Simulation summary

Compound & Symmetry & System & Method & Remark & Result \\
\hline
Ga-Zn-O in the amorphous phase (Ga:Zn at. ratio 1:5) & - & Zn atom (neighbours O at 1.92, 1.97 and 1.98 Å; H at 1.66 Å; nearest metal Zn at 2.52 Å; 1.66 Å from the defect) at interstitial H (charge -1; as H on metal; nearest metals Zn at 1.7 Å, Zn at 1.7 Å, Ga at 2.9 Å, Zn at 3.2 Å and Zn at 3.2 Å) & HSE06 ΔSCF on r²SCAN geometries & not checked against measurements; a learned potential made the glass; usually not the lowest form at this charge; without the cell's charged background, about 0.2 eV higher per unit of positive charge & Zn 2p XPS binding energy shift vs. the mean over Zn atoms in the defect-free film -0.40 eV \\
amorphous InGaZn$_4$O$_7$ with an amorphous Al$_2$O$_3$ overlayer & - & Zn atom (bonded to 4 O at 1.90 to 2.03 Å; 2.9 Å from the defect's centre; 5.3 Å into the amorphous InGaZn4O7 from the other interface) at interstitial H (charge +1; 6.9 Å into the amorphous InGaZn4O7 from the interface) in a stack & HSE06 ΔSCF & atoms' shifts narrowly missed their lab check; one small model of the interface; atoms move off their sites & defect-induced shift in the Zn 2p binding energy of the same atom 0.76 eV \\
amorphous mixed oxide of indium, gallium and zinc in the atomic proportions 1:3:2 & - & Zn atom (neighbours O at 1.91, 1.93 and 2.02 Å; H at 1.82 Å; nearest metal Zn at 3.00 Å; 1.82 Å from the defect) at interstitial H (charge -1; as H on metal; nearest metals Zn at 1.8 Å, In at 2.0 Å, Zn at 2.0 Å, Ga at 3.1 Å and Zn at 3.6 Å) & LAK ΔSCF on r²SCAN geometries & not checked against measurements; a learned potential made the glass; usually not the lowest form at this charge; includes a lasting rearrangement of the glass; without the cell's charged background, about 0.2 eV higher per unit of positive charge & Zn 2p XPS binding energy shift vs. the mean over Zn atoms in the defect-free film 0.05 eV \\
In-Zn-O in the amorphous phase (In:Zn at. ratio 1:3) & - & Zn atom (neighbours O at 2.03, 2.04, 2.18 and 2.44 Å; H at 1.63 Å; nearest metal Zn at 3.00 Å; 1.63 Å from the defect) at two interstitial H from a split H2 (charge 0; as one H on metal and a hydroxyl; the metals nearest to either H are Zn at 1.6 Å, Zn at 2.3 Å, Zn at 2.4 Å, Zn at 2.4 Å and Zn at 2.6 Å) & HSE06 ΔSCF on r²SCAN geometries & not checked against measurements; a learned potential made the glass & Zn 2p XPS binding energy shift vs. the mean over Zn atoms in the defect-free film 0.18 eV \\
amorphous mixed oxide of indium, gallium and zinc in the atomic proportions 1:3:6 & - & metal with a share of the trapped electrons at an O vacancy (charge 0) & LAK ΔSCF on r²SCAN geometries & not checked against measurements; a learned potential made the glass; some sites may ionize in a larger cell; some sites include a lasting rearrangement of the glass & Zn 2p core-level shift (CLS) from the mean Zn 2p BE of the defect-free film, maximum across the 24 sites that are Zn 0.44 eV; dispersion (1 s.d.) of zinc 2p core-level shifts among the 24 such sites occupied by zinc 0.25 eV \\
amorphous mixed oxide of indium, gallium and zinc in the atomic proportions 4:1:1 & - & Zn atom (neighbours O at 1.94, 1.94, 2.00 and 2.11 Å; nearest metal In at 2.97 Å), defect-free, quenched sample 6 & r²SCAN ΔSCF & not checked against measurements; a learned potential made the glass & Zn 2p XPS binding energy shift vs. the mean over Zn atoms in the defect-free film 0.16 eV \\
In-Zn-O in the amorphous phase (In:Zn at. ratio 1:1) & - & Zn atom (neighbours O at 1.97, 1.98, 2.02 and 2.10 Å; nearest metal Zn at 2.95 Å; 2.08 Å from the defect) at an O vacancy (charge +2; the missing O was bonded to 2 In and 2 Zn; nearest metals Zn at 2.1 Å, In at 2.3 Å, Zn at 2.5 Å, In at 3.0 Å and In at 3.6 Å) & HSE06 ΔSCF on r²SCAN geometries & not checked against measurements; a learned potential made the glass; includes a lasting rearrangement of the glass; without the cell's charged background, about 0.2 eV higher per unit of positive charge & Zn 2p XPS binding energy shift vs. the mean over Zn atoms in the defect-free film 0.52 eV \\
amorphous mixed oxide of indium, gallium and zinc in the atomic proportions 3:1:2 & - & Zn atom (neighbours O at 1.88, 1.92 and 1.94 Å; H at 1.85 Å; nearest metal Ga at 2.88 Å; 1.85 Å from the defect) at an O vacancy holding one H (charge +1; as H on metal; the missing O was bonded to 1 In and 2 Zn; nearest metals Zn at 1.9 Å, Zn at 2.0 Å, In at 2.1 Å, In at 3.3 Å and Ga at 3.4 Å) & LAK ΔSCF on r²SCAN geometries & not checked against measurements; a learned potential made the glass; without the cell's charged background, about 0.2 eV higher per unit of positive charge & Zn 2p XPS binding energy shift vs. the mean over Zn atoms in the defect-free film 0.42 eV \\
amorphous mixed oxide of indium, gallium and zinc in the atomic proportions 1:1:4 & - & Zn atom (neighbours O at 1.96, 1.97 and 2.04 Å; H at 1.59 Å; nearest metal Zn at 3.02 Å; 1.59 Å from the defect) at interstitial H (charge -1; as H on metal; nearest metals Zn at 1.6 Å, Ga at 2.2 Å, Ga at 2.6 Å, Ga at 3.0 Å and Zn at 3.1 Å) & HSE06 ΔSCF on r²SCAN geometries & not checked against measurements; a learned potential made the glass; usually not the lowest form at this charge; includes a lasting rearrangement of the glass; without the cell's charged background, about 0.2 eV higher per unit of positive charge & Zn 2p XPS binding energy shift vs. the mean over Zn atoms in the defect-free film -0.20 eV \\
amorphous Ga-Zn oxide (Ga:Zn = 1:2) & - & Zn atom (neighbours O at 1.79, 1.84 and 1.98 Å; nearest metal Zn at 2.79 Å; 2.36 Å from the defect) at an O vacancy (charge +2; the missing O was bonded to 4 Zn; nearest metals Zn at 2.4 Å, Zn at 2.5 Å, Zn at 2.7 Å, Zn at 2.8 Å and Zn at 3.2 Å) & r²SCAN ΔSCF & not checked against measurements; a learned potential made the glass; without the cell's charged background, about 0.2 eV higher per unit of positive charge & Zn 2p XPS binding energy shift vs. the mean over Zn atoms in the defect-free film 0.89 eV \\
Ga-Zn-O in the amorphous phase (Ga:Zn at. ratio 5:1) & - & metal with a share of the trapped electrons at interstitial H (charge -1; with two electrons trapped on metals) & HSE06 ΔSCF on r²SCAN geometries & not checked against measurements; a learned potential made the glass; without the cell's charged background, about 0.2 eV higher per unit of positive charge; some sites may ionize in a larger cell; most sites include a lasting rearrangement of the glass & Zn 2p BE shift vs. the defect-free film's Zn mean (average of 9 Zn sites) -0.15 eV; Zn 2p CLS (min. of 9 Zn sites, site BE minus average Zn BE in the defect-free film) -0.78 eV; Zn 2p core-level shift (CLS) from the mean Zn 2p BE of the defect-free film, maximum across the 9 sites that are Zn 0.74 eV \\
amorphous mixed oxide of indium, gallium and zinc in the atomic proportions 2:1:3 & - & Zn atom (with a share of the trapped electrons; neighbours O at 2.01, 2.05 and 2.17 Å; nearest metal In at 2.77 Å; 4.71 Å from the defect) at interstitial H (charge -1; as a hydroxyl; nearest metals Zn at 2.2 Å, In at 2.4 Å, In at 2.6 Å, Zn at 2.7 Å and Zn at 2.8 Å) & HSE06 ΔSCF on r²SCAN geometries & not checked against measurements; a learned potential made the glass; it may ionize in a larger cell; metals trap two of the electrons, and in HSE06 such forms are almost never as stable as charge +1; without the cell's charged background, about 0.2 eV higher per unit of positive charge & Zn 2p XPS binding energy shift vs. the mean over Zn atoms in the defect-free film -0.45 eV \\
alpha-Al2O3 & R-3c & Cl on O's site next to Zn on Al's site, charge 0, atom: Zn with 5 O at 1.86 to 2.41 Å and 1 Cl at 2.35 Å, part of the defect & r²SCAN ΔSCF & such values missed their lab check, which had only other elements & Zn 2p XPS chemical shift vs. Zn on the Al site (q = -1) 0.88 eV; initial-state contribution to the Zn 2p core-level shift relative to substitutional Zn on the Al site in charge state -1 1.09 eV; final-state contribution to the Zn 2p core-level shift relative to Zn on the Al site in charge state -1 -0.21 eV \\
gallium arsenide & - & complex formed by Zn at the Ga position and H at an interstitial site (Zn$_{\mathrm{Ga}}$–H$_{\mathrm{i}}$), charge 0, atom: Zn with 1 H at 1.87 Å and 3 As at 2.38 to 2.39 Å, part of the defect & r²SCAN ΔSCF & such values missed their lab check, which had only other elements; one k-point can split like atoms by about 0.3 eV & Zn 2p XPS chemical shift vs. Zn on the Ga site (q = -1) 0.77 eV; initial-state contribution to the Zn 2p core-level shift relative to substitutional Zn on the Ga site in charge state -1 0.75 eV; final-state contribution to the Zn 2p core-level shift relative to Zn on the Ga site in charge state -1 0.02 eV \\
amorphous In$_3$GaZn$_2$O$_8$ with an amorphous HfO$_2$ overlayer & - & Zn atom (bonded to 3 O at 1.81 to 1.94 Å; 2.4 Å from the defect's centre; 1.7 Å into the amorphous In3GaZn2O8 from the interface) at an O vacancy (charge +2; 0.1 Å into the amorphous HfO2 from the interface) in a stack & HSE06 ΔSCF & atoms' shifts narrowly missed their lab check; one small model of the interface; includes a wider rearrangement of the stack; atoms move off their sites & defect-induced shift in the Zn 2p binding energy of the same atom 1.33 eV \\
a-InGaZnO$_4$ & - & Zn atom (neighbours O at 1.94, 2.01 and 2.04 Å; H at 1.68 Å; nearest metal In at 2.94 Å; 1.68 Å from the defect) at an O vacancy holding one H (charge -1; as H on metal; the missing O was bonded to 3 In and 1 Zn; nearest metals In at 1.7 Å, Zn at 1.7 Å, In at 2.1 Å, In at 2.5 Å and Ga at 3.6 Å) & LAK ΔSCF on r²SCAN geometries & not checked against measurements; a learned potential made the glass; it may ionize in a larger cell; metals trap two of the electrons, and in HSE06 such forms are almost never as stable as charge +1; without the cell's charged background, about 0.2 eV higher per unit of positive charge & Zn 2p XPS binding energy shift vs. the mean over Zn atoms in the defect-free film -0.27 eV \\